Computed values

Task: estimate the PET-MAD-S 1.6 (machine-learned potential) result for In2TiF6 (#164) (remark: without LO-TO splitting).
Answer: highest phonon wavenumber at q = 0 (without LO–TO splitting) 570 cm^-1